compound & space group & functional & result \\
\hline
As$_{2}$Pd$_{2}$Y & P-3m1, #164 & PBEsol & C33 152.3 GPa; C44 40.77 GPa; free-carrier plasma energy averaged over all directions 4.641 eV; in-plane Drude plasma frequency 4.664 eV; bare c-axis plasma frequency ω$_{p}$,c 4.596 eV; product of resistivity and electron mean free path, averaged over directions 13.49 10⁻¹⁶ Ω m² \\
Cl$_{6}$MgRbSc & P312, #149 & PBEsol & C33 18.08 GPa; C44 6.97 GPa; Poisson's ratio (Voigt–Reuss–Hill average) 0.308; longitudinal sound velocity v$_{l}$ (polycrystalline) 3.475 km/s; aggregate shear-wave velocity V$_{S}$ 1.829 km/s; Θ$_{D}$ (elastic) 197.7 K \\
AgBaMg$_{2}$Zn & I4mm, #107 & PBEsol & C33 52.20 GPa; C44 18.90 GPa; free-carrier plasma energy averaged over all directions 4.940 eV; in-plane Drude plasma frequency 5.008 eV; bare c-axis plasma frequency ω$_{p}$,c 4.801 eV; product of resistivity and electron mean free path, averaged over directions 13.23 10⁻¹⁶ Ω m² \\
CuScSe$_{2}$ & I-42d, #122 & PBEsol & C33 78.75 GPa; C44 10.63 GPa; Poisson's ratio (Voigt–Reuss–Hill average) 0.437; longitudinal sound velocity v$_{l}$ (polycrystalline) 4.057 km/s; aggregate shear-wave velocity V$_{S}$ 1.356 km/s; Θ$_{D}$ (elastic) 160.3 K \\
Sb$_{4}$SnTl$_{2}$Zn & I-42m, #121 & PBEsol & C33 58.36 GPa; C44 24.97 GPa; Poisson's ratio (Voigt–Reuss–Hill average) 0.302; longitudinal sound velocity v$_{l}$ (polycrystalline) 3.158 km/s; aggregate shear-wave velocity V$_{S}$ 1.681 km/s; Θ$_{D}$ (elastic) 173.0 K \\
AlC$_{2}$V$_{3}$ & P6$_{3}$/mmc, #194 & HSE06 & C33 401.3 GPa; C44 178.8 GPa; Poisson's ratio (Voigt–Reuss–Hill average) 0.197; longitudinal sound velocity v$_{l}$ (polycrystalline) 9.194 km/s; aggregate shear-wave velocity V$_{S}$ 5.649 km/s; Θ$_{D}$ (elastic) 844.2 K \\
LiNaO$_{4}$Se & I-4, #82 & PBEsol & C33 35.10 GPa; C44 11.76 GPa; Poisson's ratio (Voigt–Reuss–Hill average) 0.356; longitudinal sound velocity v$_{l}$ (polycrystalline) 4.127 km/s; aggregate shear-wave velocity V$_{S}$ 1.951 km/s; Θ$_{D}$ (elastic) 265.0 K \\
Al$_{2}$NbRh$_{3}$ & P4/mmm, #123 & PBEsol & C33 352.5 GPa; C44 134.4 GPa; Poisson's ratio (Voigt–Reuss–Hill average) 0.276; longitudinal sound velocity v$_{l}$ (polycrystalline) 6.490 km/s; aggregate shear-wave velocity V$_{S}$ 3.609 km/s; Θ$_{D}$ (elastic) 498.0 K \\
CuHf$_{3}$Ni$_{2}$ & P4/mmm, #123 & PBEsol & C33 191.1 GPa; C44 46.14 GPa; Poisson's ratio (Voigt–Reuss–Hill average) 0.382; longitudinal sound velocity v$_{l}$ (polycrystalline) 4.085 km/s; aggregate shear-wave velocity V$_{S}$ 1.783 km/s; Θ$_{D}$ (elastic) 239.1 K \\
PdSrZn$_{4}$ & P-6m2, #187 & PBEsol & C33 142.1 GPa; C44 34.56 GPa; Poisson's ratio (Voigt–Reuss–Hill average) 0.332; longitudinal sound velocity v$_{l}$ (polycrystalline) 4.042 km/s; aggregate shear-wave velocity V$_{S}$ 2.025 km/s; Θ$_{D}$ (elastic) 258.7 K \\
MoNb2W3 & P4/mmm & HISS & C33 489.4 GPa; C44 83.14 GPa; Poisson's ratio (Voigt–Reuss–Hill average) 0.334; longitudinal sound velocity v$_{l}$ (polycrystalline) 5.477 km/s; aggregate shear-wave velocity V$_{S}$ 2.737 km/s; Θ$_{D}$ (elastic) 361.0 K \\
GaGeV$_{4}$ & P4/mmm, #123 & HSE06 & C33 322.6 GPa; C44 107.6 GPa; Poisson's ratio (Voigt–Reuss–Hill average) 0.288; longitudinal sound velocity v$_{l}$ (polycrystalline) 6.646 km/s; aggregate shear-wave velocity V$_{S}$ 3.626 km/s; Θ$_{D}$ (elastic) 506.6 K \\